Simulation summary

- (0001) face of beta-Si3N4 carrying 6.0 NH2 sites and 6.0 NH sites per nm², band of the scissor of CH2 bonded to two C (one mode per cell) at the reacting site after the step N-H* + Ru(EtCp)(dmpd) → N-Ru(EtCp)* + Hdmpd (dmpd = 2,4-dimethylpentadienyl), in-plane cell area of 1.5 nm²: r²SCAN+rVV10 (remark: not checked against measurements; the product may have lower forms) surface-normal component of the infrared intensity per cell 0.3 km/mol
- hydroxylated α-Al2O3(0001), with 15.3 bridging OH per nm², band of the bend of OH bonded to two Al (mixed with the bend of OH bonded to two Al and Mo; the 4th highest in wavenumber of 7 such; one mode per cell) at the reacting site before the step O-H* + (O)2MoF4* → (O)3MoF3* + HF (earlier: MoF6 binds at O-H and loses F as HF, then the grafted group loses F as HF to another O-H), 1.4 nm² cell: rev-vdW-DF2 (remark: not checked against measurements) surface-normal component of the infrared intensity per cell 12 km/mol
- bare Mo(110), band of the umbrella of CH3 bonded to C (the higher in wavenumber of 2 such; 2 modes per cell) at the reacting site after the step Ru(dmbd)(CO)3 → Ru(dmbd)(CO)2* + CO* (dmbd = 2,3-dimethylbutadiene), 1.1 nm² cell: rev-vdW-DF2 (remark: not checked against measurements; the product may have lower forms) surface-normal component of the infrared intensity per cell 1.2 km/mol
- amorphous SiO2 with 4.1 OH per nm², band of the Si-O stretch of O bonded to Hf and Si (the lower in wavenumber of 2 such; 3 modes per cell) at the reacting site after the step O-H* + (O)2Hf(NEtMe)2* → (O)3Hf(NEtMe)* + HNEtMe (earlier: Hf(NEtMe)4 binds at O-H and loses NEtMe as HNEtMe, then the grafted group loses NEtMe as HNEtMe to another O-H), 1.5 nm² cell: rev-vdW-DF2 (remark: not checked against measurements; one small patch, and a learned potential made the glass; the product may have lower forms) surface-normal component of the infrared intensity per cell 130 km/mol
- hydroxylated (001) surface of monoclinic HfO2 with 7.6 bridging OH groups per nm², band of the antisymmetric Hf-O stretch of OH bonded to two Hf (3 modes per cell) at the reacting site after the step O-H* + HfCl4 → O-HfCl3* + HCl, in-plane cell area of 1.1 nm²: PBEsol (remark: not checked against measurements; the product may have lower forms; less sure, as it couples to atoms that were held; rough, from few k-points) total in-plane IR intensity per cell (both components added) 1300 km/mol
- Si(100)-(2×1), with one NH2 and one H on each dimer, and every NH2 on the same side of the row, band of the antisymmetric deformation of CH3 bonded to Si (6 modes per cell) at the reacting site after the step N-H* + SiMe3(NMe2) → N-SiMe3* + HNMe2, 1.2 nm² cell: r²SCAN+rVV10 (remark: not checked against measurements; the product may have lower forms) surface-normal component of the infrared intensity per cell 8.5 km/mol
- amorphous InGaZnO4 with 6.9 OH per nm², band of the skeletal bend at OH bonded to Ga and In (mixed with the skeletal bend at C bonded to three C and N; In-O stretch of OH bonded to Ga and In; one mode per cell) at the reacting site before the step O-H* + O-SiH2(NHtBu)* → (O)2SiH2* + tBuNH2 (earlier: SiH2(NHtBu)2 binds at O-H and loses NHtBu as tBuNH2), 1.2 nm² cell: rev-vdW-DF2 (remark: not checked against measurements; one small patch, and a learned potential made the glass; less sure, as it couples to atoms that were held) surface-normal component of the infrared intensity per cell 0.0 km/mol
- uncovered GaAs(110), band of the Ga-Cl stretch of Cl bonded to Ga (one mode per cell) at the reacting site after the step MoO2Cl2 → MoO2Cl* + Cl*, in-plane cell area of 1.4 nm²: PBEsol (remark: not checked against measurements; the product may have lower forms) surface-normal component of the infrared intensity per cell 5.9 km/mol
- 4H-SiC(0001) slab with one H adsorbed on every first-layer Si atom, band of the antisymmetric C-H stretch of CH3 bonded to N (the highest in wavenumber of 3 such; 3 modes per cell) at the reacting site after the step Si-H* + Hf(NMe2)4 → Si-Hf(NMe2)3* + HNMe2, in-plane cell area of 1.0 nm²: PBEsol (remark: not checked against measurements; the product may have lower forms; rough, from few k-points) total in-plane IR intensity per cell (both components added) 30 km/mol
- bare Ru(0001), band of the rock of CH3 bonded to C (mixed with the antisymmetric N-C stretch of CH bonded to two C and N; the highest in wavenumber of 5 such; 2 modes per cell) at the reacting site after the step SiH3(NiPr2) → SiH3* + NiPr2*, 1.0 nm² cell: r²SCAN+rVV10 (remark: not checked against measurements; the product may have lower forms) surface-normal component of the infrared intensity per cell 1.5 km/mol
- Ta(110) (clean), band of the bend of CH bonded to two C and two Ta (mixed with the skeletal bend at CH bonded to two C and two Ta; the 8th highest in wavenumber of 9 such; one mode per cell) at the reacting site after the step RuCp2 → Ru(C5H5)* + C5H5*, in-plane cell area of 1.2 nm²: rev-vdW-DF2 (remark: not checked against measurements; the product may have lower forms) surface-normal component of the infrared intensity per cell 1.8 km/mol
- AlN(10-10) with 1 ML NH2 atop surface Al and 1 ML H atop surface N (one per site), band of the antisymmetric Si-C stretch of CH3 bonded to Si (mixed with the rock of CH3 bonded to Si; 2 modes per cell) at the reacting site after the step N-H* + SiMe3(NMe2) → N-SiMe3* + HNMe2, in-plane cell area of 0.9 nm²: rev-vdW-DF2 (remark: not checked against measurements; the product may have lower forms) surface-normal component of the infrared intensity per cell 1.5 km/mol
- hydroxylated anatase TiO2(001), with 4.7 terminal OH per nm², band of the bend of OH bonded to Ti (mixed with the Ti-O stretch of OH bonded to Ti; the 2nd highest in wavenumber of 4 such; 2 modes per cell), in-plane cell area of 1.3 nm²: PBEsol (remark: not checked against measurements; the real surface's full reconstruction is left out) surface-normal component of the infrared intensity per cell 29 km/mol
- Rh(111) (clean), band of the bend of RhH bonded to 9 Rh and Si (mixed with the Si-Cl stretch of Cl bonded to Rh and Si; one mode per cell) at the reacting site before the step SiH2Cl* → SiH2* + Cl* (earlier: SiH2Cl2 dissociates at its bond to Cl), in-plane cell area of 1.0 nm²: r²SCAN+rVV10 (remark: not checked against measurements) surface-normal component of the infrared intensity per cell 0.2 km/mol
- Al(111) (clean), band of the antisymmetric deformation of CH3 bonded to Al (mixed with the antisymmetric deformation of CH3 bonded to Si; 2 modes per cell) at the reacting site after the step SiMe3* → SiMe2* + Me* (earlier: SiMe3(NMe2) dissociates at its bond to NMe2), in-plane cell area of 1.1 nm²: rev-vdW-DF2 (remark: not checked against measurements; the product may have lower forms) surface-normal component of the infrared intensity per cell 0.1 km/mol
- GaN(10-10) with 1 ML NH2 atop surface Ga and 1 ML H atop surface N (one per site), band of the N-H stretch of weakly hydrogen-bonded NH bonded to three Ga (one mode per cell) at the reacting site after the step N-H* + SiMe3(NMe2) → N-SiMe3* + HNMe2, in-plane cell area of 1.0 nm²: r²SCAN+rVV10 (remark: not checked against measurements; the product may have lower forms) surface-normal component of the infrared intensity per cell 4.1 km/mol